Computed values

ωB97M-V//ωB97X-D3(BJ) run on gas-phase dissociation WO(OMe)⁻ → WO⁻ + OCH3 (remark: not checked against measurements; a ground state's spin is unsure) finished: D(0 K) = 4.81 eV
r2SCAN run on HfZrO4 (Pc), H in an interstitial position adjacent to H in an interstitial position, polar orthorhombic phase, Hf and Zr in alternate (001) planes, charge 0, C1 symmetry, local vibrational mode: the 2nd highest of 4, a rattling of H2 mixed with its rotation, which is far from harmonic finished: change in harmonic vibrational wavenumber upon substituting deuterium for both hydrogen atoms in the defect = -327.8 cm⁻¹, ratio of harmonic wavenumbers before and after replacing both H atoms in the defect with deuterium = 1.386
r2SCAN+rVV10 run on acetylacetone (enol) adsorbed on Si(100)-(2×1), with one OH and one H on each dimer, and every OH on the same side of the row, coverage 0.85 per nm², reacted: 1 of its O on 1 Si, 1 of its C on 1 Si, inserted into a surface bond, and in the surface 1 Si-Si bond opened (remark: not checked against measurements; other products may be lower) finished: adsorption energy with surface reaction, referenced to the gas-phase molecule (exothermic negative) = -1.23 eV
r2SCAN on r2SCAN+rVV10 geometries run on amorphous SiN:H network in which H makes up 20% of the atoms (Si44N62H26 cell), reaction Si-N + CH3OH → Si-OCH3 + H-N of one molecule with one Si-N bond, at one 1.76 Å bond picked as typical, with the attacked Si bonded to 4 N, and the leaving N to 1 H and 2 Si at angles of 103° and 121° to the bond (remark: barely checked against measurements; the glass is a bond-switching model; probably about 0.2 eV too low, to judge by coupled cluster on molecules; the attacked bond doesn't fully break) finished: reaction barrier measured from the free molecule and the empty glass = 3.03 eV
scalar-relativistic r2SCAN run on Sc–Pb pair (neutral atoms, isolated), lowest electronic state found finished: ε_HOMO(R = 1.3 Å) = -3.88 eV, ε_HOMO(R = 1.4 Å) = -3.54 eV, ε_HOMO(R = 1.5 Å) = -4.08 eV, ε_HOMO(R = 1.6 Å) = -4.05 eV, ε_HOMO(R = 1.8 Å) = -4.06 eV, ε_HOMO(R = 2 Å) = -4.13 eV
a collision-limit estimate on PBE0-D3(BJ) run on the gas-phase reaction GaMe3(OH2) → GaMe3 + H2O (remark: not checked against measurements) finished: upper limit of log10 k∞ (k∞ in s⁻¹) at 200 °C = 12.5
rev-vdW-DF2 run on CHNH2 adsorbed on Si-terminated PtSi(011) (axes b < a < c) (remark: this method missed its lab check) finished: energy of formation from CH4(g), NH3(g) and H2(g) = 0.97 eV
ωB97M-V//ωB97X-D3(BJ) run on cleavage of the AsH2–Br bond in gas-phase AsH2Br (remark: not checked against measurements) finished: ΔE_diss(0 K) = 2.52 eV
r2SCAN with HSE06 band edges run on zinc-blende AlP (F-43m), interstitial Cl, with the pure elements as reservoirs (remark: a lower state may be missing; not checked against measurements) finished: formation energy (EF = Eg/2) = 1.72 eV, lowest-formation-energy charge state at midgap = 1 e
RPBE + transition-state theory with r2SCAN vibrations run on Pt2Si (I4/mmm), 0.2 at.% excess Si (remark: the same calculation in r2SCAN missed its lab check on diffusion in compounds; a lower path may exist) finished: Ea(Pt, ⊥ c, 300 °C) for net transport, non-tracer = 0.63 eV, log10[D_Pt (cm² s⁻¹)] for net mass transport, not tracer diffusion, at 100 °C, ⊥ c = -14.5, log10[D_Pt (cm² s⁻¹)] for net mass transport, not tracer diffusion, at 300 °C, ⊥ c = -11.4, log10[D_Pt (cm² s⁻¹)] for net mass transport, not tracer diffusion, at 400 °C, ⊥ c = -10.6
ωB97M-V without VV10//ωB97X-D3(BJ) run on gaseous POF3, name: phosphoryl fluoride (remark: not checked against measurements) finished: mean static electronic polarizability volume α′ = 3.90 Å3
r2SCAN run on amorphous GaZnO_x (Ga/Zn = 5/1), O atom (bonded to 3 Ga; 3.05 Å from the defect) (the lower in shift of 2 such) at an O vacancy holding one H (charge +1; as H on metal; the missing O was bonded to 2 Ga and 2 Zn; nearest metals Ga at 1.9 Å, Zn at 2.0 Å, Zn at 2.3 Å, Ga at 2.4 Å and Ga at 3.2 Å) (remark: not checked against measurements; a learned potential made the glass; without the cell's charged background, about 0.2 eV higher per unit of positive charge; with the core hole its sign may differ) finished: initial-state O 1s core-level shift (CLS) from the mean O binding energy in the defect-free film = 0.21 eV, O 1s binding energy shift without final-state effects, relative to the same atom in the absence of the defect = 0.43 eV
harmonic transition-state theory on optB88-vdW//rev-vdW-DF2 run on SiCl3OC(CH3)(CHC(CH3)(O))_ad → acac_ad + SiCl3_ad on NiSi2(111) (Si termination), acac: acetylacetonate (remark: the same calculation in rev-vdW-DF2 missed its lab check on barriers; a lower, chelated state may have been missed; only an estimate, as no saddle converged) finished: log10 kf(200 °C) in s⁻¹ = 0.5, log10 kf(300 °C) in s⁻¹ = 2.7, log10 kf(400 °C) in s⁻¹ = 4.2
ωB97X-D3(BJ) run on gas-phase abstraction from MoI4 by atomic hydrogen to form MoI3 and HI finished: activation entropy at 298 K and 1 bar (from separated reactants, quartet path) = -79.4 J/(mol K), zero-point contribution to the activation enthalpy (from separated reactants, quartet path) = 12.0 kJ/mol
r2SCAN run on amorphous InZnO_x (In/Zn = 1/1), Zn atom (neighbours O at 1.92, 1.95 and 2.06 Å; H at 1.73 Å; nearest metal Zn at 2.83 Å; 1.73 Å from the defect) at an O vacancy holding one H (charge +1; as H on metal; the missing O was bonded to 3 In and 1 Zn; nearest metals Zn at 2.0 Å, In at 2.2 Å, In at 2.2 Å, In at 2.7 Å and Zn at 3.3 Å) (remark: such values missed their lab check; a learned potential made the glass) finished: C_Q(⁶⁷Zn) = 19.3 MHz, η (EFG) = 0.72
r2SCAN run on amorphous InGaZnO4, O atom (neighbours Ga at 1.76 Å (which has 4 O), In at 1.99 Å (4 O); 3.55 Å from the defect) at an O vacancy holding one H (charge -1; as H on metal; the missing O was bonded to 2 In and 1 Zn; nearest metals In at 1.9 Å, Zn at 2.2 Å, In at 2.2 Å, Ga at 3.3 Å and Ga at 3.6 Å) (remark: not checked against measurements; a learned potential made the glass; it may ionize in a larger cell; metals trap two of the electrons, and in HSE06 such forms are almost never as stable as charge +1; includes a lasting rearrangement of the glass; without the cell's charged background, about 0.2 eV higher per unit of positive charge; with the core hole its sign may differ) finished: initial-state O 1s core-level shift (CLS) from the mean O binding energy in the defect-free film = -0.98 eV, O 1s binding energy shift without final-state effects, relative to the same atom in the absence of the defect = -0.97 eV
RPBE-D3//r2SCAN+rVV10 run on iPrOH adsorbed on chlorinated monoclinic HfO2(-111), with 2.3 terminal Cl and 6.9 bridging Cl per nm², coverage 0.76 per nm², intact (remark: not checked against measurements) finished: adsorption energy, negative when adsorption is favourable = -0.38 eV
LC-ωPBE-D3(BJ)/SMD//B3LYP-D4 run on neutral Ge–O bond hydrolysis in Ge(OH)F2–OGe(OH)3 (GeO2 cluster model) in water, 3 further explicit waters, in pure water, associative path (remark: this method missed its lab check) finished: activation free energy at 25 °C (largest rise from the reactants or any earlier minimum, on or off the pathway) = 24.1 kJ/mol, log10(k_Eyring/s⁻¹) per bond at 25 °C in pure water = 8.6
RPBE run on H2S adsorption complex on clean Ni(100), coverage 1.04 per nm², intact (remark: the same calculation in r2SCAN+rVV10 missed its lab check; at best metastable, as a reacted form is lower in r2SCAN+rVV10) finished: adsorption energy, negative when adsorption is favourable = -0.48 eV
LAK on r2SCAN geometries run on amorphous In-Ga-Zn oxide (In:Ga:Zn = 3:1:1), O vacancy (charge +1; the missing O was bonded to 2 In and 1 Ga; nearest metals Ga at 1.9 Å, In at 2.2 Å, In at 2.6 Å, In at 3.5 Å and In at 3.7 Å) (remark: not checked against measurements; a learned potential made the glass; it may ionize in a larger cell; this form is never the stable one in HSE06) finished: In, Ga and H hyperfine-induced ESR width (SD of the full spectrum about its centre) = 110.1 mT, standard deviation of the full EPR spectrum due to In, Ga and H hyperfine splittings excluding the largest-contributing nucleus = 47.7 mT, spin delocalization (participation ratio, fraction of the ~170-atom cell) = 0.051
r2SCAN+rVV10 run on one HCl molecule on a suspended pristine bilayer of hexagonal SiO2, at the transition state for passing through finished: Cl-H bond length in the molecule = 1.279 Å, aperture expansion (mean in-plane nearest-neighbor displacement away from the guest) = 0.08 angstrom, maximum atomic displacement in the sheet = 0.15 angstrom, strain energy of the sheet = 0.33 eV, total magnetic moment = 0.00 Bohr magnetons
ωB97M-V//ωB97X-D3(BJ) run on RhH(CO)4⁺ → CO⁺ + RhH(CO)3 (gas phase) (remark: not checked against measurements) finished: D(0 K) = 6.97 eV
HISS run on interstitial O in amorphous In-Zn-O with an In/Zn atomic ratio of 1/2, at a site where it rests at charge 0 as a peroxide ion, with O bonded to Zn at 1.97 Å, In at 2.09 Å, and O bonded to Zn at 2.06 Å, Zn at 2.12 Å, Zn at 2.18 Å (remark: a learned potential made the glass; not checked against measurements, and a related check on crystals missed; one site in one model) finished: (0/2-) transition level below the conduction band = 0.81 eV, (0/2-) transition level above the valence band = 2.09 eV
B2GP-PLYP-D3(BJ)//ωB97X-D3(BJ) run on gaseous ReI3, name: rhenium triiodide (remark: not checked against measurements) finished: first vertical ionization energy = 7.70 eV, adiabatic IP = 7.39 eV, adiabatic electron affinity (AEA) = 2.73 eV
r2SCAN run on AlSb (F-43m), 90-degree Shockley partial, Burgers vector 1/6⟨112⟩, line along ⟨110⟩, glide plane (111), core structure: glide set, with the double-period reconstruction, dipole array with cores 21 Å apart (remark: not checked against measurements) finished: minimum bond angle at the Sb core = 95 deg, upper limit of the bond-angle range at the Sb core = 133 deg, lowest Voronoi volume change per atom with respect to the bulk, Sb core = -5.6 %, max. ΔV/V_bulk of the atomic Voronoi cells at the Sb core = 7.9 %
ωB97M-V//PBE0-D3(BJ) run on the gas-phase reaction Se(NEt2)2 + NH3 → Se(NH2)(NEt2) + HNEt2 (remark: not checked against measurements) finished: ΔrH(298 K) = 11.4 kJ/mol, ΔG_rxn at 298 K and 1 bar = 1 kJ/mol, ΔG_rxn at 500 K and 1 bar = -7 kJ/mol, ΔG_rxn at 700 K and 1 bar = -15 kJ/mol
r2SCAN run on hafnon (HfSiO4), H in an interstitial position adjacent to an Y dopant on a Hf site, charge 0, C1 symmetry, local vibrational mode: the 2nd highest of 4, a bend or wag of H across its bond to O finished: harmonic frequency ω = 1190 cm⁻¹
r2SCAN+rVV10 run on clean Ru(0001) surface, reaction [C6H5N]H* + Ru(EtCp)(NC4H4) → [C6H5N]Ru(NC4H4)* + EtCpH (Ru(EtCp)(NC4H4) = (ethylcyclopentadienyl)(pyrrolyl)ruthenium) at a full inhibitor layer of aniline (bound by aniline → C6H6N* + ½ H2; 1.9 per nm²), 1.57 nm² cell (remark: other bonds change too) finished: r‡(H–C) for the reacting atoms = 1.30 angstrom, r‡(Ru–N) for the reacting atoms = 1.98 angstrom, r‡(N–H) for the reacting atoms = 1.41 angstrom, smallest of 5 reacting Ru–C interatomic distances at the saddle point = 2.27 angstrom, maximum reacting Ru-C separation at the transition state among 5 = 3.34 angstrom
HSE06 run on interstitial O in amorphous In-Ga-Zn oxide (In:Ga:Zn = 3:2:1), mean over 4 sites with 2 In + 1 Ga around the defect's anion, Fermi level at the conduction band minimum, against ½O2 (remark: a learned potential made the glass; not checked against measurements, and a related check on crystals missed) finished: formation energy of the defect in the -2 charge state = -0.67 eV
RPBE//rev-vdW-DF2 run on Co(CO)3(NO)* → Co(CO)2(NO)* + CO* on Si-terminated CoSi2(111) (remark: the saddle is mainly another motion than the bond's breaking; a reactant or product has no intact minimum; the reactant is unbound in this method, so this means little) finished: barrier height from the adsorbed reactant to the transition state = 0.92 eV
a mean-field microkinetic model on r2SCAN+rVV10//rev-vdW-DF2 (worse than guessing on published processes) run on thermal ALD of Ir on Ir(111) from Ir(MeCp)(chd), then O2, doses: 10 Pa for 2 s then 100 Pa for 10 s, with 5 s purges, chd: 1,3-cyclohexadiene (remark: this model missed its lab check; the model has no sink for the precursor's carbon, so any that stays limits growth) finished: lower limit of the ALD temperature window (scanned from 50 to 400 °C) = 275 °C
detailed balance with unit sticking on rev-vdW-DF2 run on CH2CHCCH/β-Mo2N(001) (mixed Mo/N termination) (remark: this method missed its lab check on binding energies; the program warned about an electronic state) finished: log₁₀ of the desorption rate coefficient in s⁻¹ at 200 °C = -19.6, log₁₀ of the desorption rate coefficient in s⁻¹ at 300 °C = -12.8, log₁₀ of the desorption rate coefficient in s⁻¹ at 400 °C = -8.1